Crystal & Symmetry & Case & Method & Remark & C$_{Q}$(⁹¹Zr) [MHz] \\
\hline
monoclinic ZrO$_{2}$ & P2$_{1}$/c, #14 & H interstitial, charge 0, spin 1/2, about C1 symmetry, nucleus: Zr with 7 O at 2.05 to 2.30 Å, 5.71 Å from the atom with the most spin & DD-PBE0 on HSE06 geometries & not checked against measurements; this charge is never the stable one & -25.1 \\